Calculated properties

TiTaSiGe (Cm) by DFT-PBE → heat of formation -0.34 eV per atom